When CoIBr (space group I212121) is calculated with r²SCAN+U, the E_f is -0.50 eV atom⁻¹.

We ran r²SCAN+rVV10 on Mg2(SO4)S (space group P-1) and found that its E_f is -2.02 eV atom⁻¹.

When La2YRhO6 (space group Pmc21) is calculated with DFT (r2SCAN), the E_f is -3.05 eV atom⁻¹.

When BaNb2Ni (space group P4/nmm) is calculated with DFT (r2SCAN), the E_f is 0.12 eV atom⁻¹.

We ran DFT (r2SCAN) on PbSi6 (space group P-3m1) and found that its E_f is 0.02 eV atom⁻¹.

We ran DFT (r2SCAN) on CrNb5O6 (space group I4/mmm) and found that its E_f is -2.13 eV atom⁻¹.

We ran DFT (r2SCAN) on TaRh3Si (space group Pnma) and found that its E_f is -0.76 eV atom⁻¹.

When Zn2AuSbO6 (space group I212121) is calculated with r²SCAN+rVV10, the E_f is -1.22 eV atom⁻¹.

When CoInTeO5 (space group P1) is calculated with r²SCAN+U+rVV10, the E_f is -1.40 eV atom⁻¹.

We ran DFT (r2SCAN) on Ca2RhSi (space group P-1) and found that its E_f is -0.67 eV atom⁻¹.

When Sc3ZrN (space group P-3m1) is calculated with DFT (r2SCAN), the E_f is -0.87 eV atom⁻¹.

When CaYNiF7 (space group Pmn21) is calculated with r²SCAN+U, the E_f is -3.71 eV atom⁻¹.

When Ge3MoO6 (space group P-31c) is calculated with r²SCAN+U, the E_f is -1.70 eV atom⁻¹.

When Zr2AgSi (space group P4/n) is calculated with DFT (r2SCAN), the E_f is -0.51 eV atom⁻¹.

When GeSbAsSe5 (space group Pna21) is calculated with r²SCAN+rVV10, the E_f is -0.24 eV atom⁻¹.

When LaV3O6 (space group P42) is calculated with r²SCAN+U, the E_f is -2.83 eV atom⁻¹.